Calculated properties

Crystal & Case & Method & Electronic (clamped-ion) part of the piezoelectric coefficient e33 [C/m²] & Piezoelectric tensor component e33, internal-displacement contribution [C/m²] & Clamped-ion elastic constant C33 [GPa] \\
\hline
wurtzite AlN alloyed with Er at 25% of the cation sites & stress-free, one quasi-random Al36Er12N48 cell, single domain & r2SCAN+rVV10 & -0.50 & 2.43 & 390 \\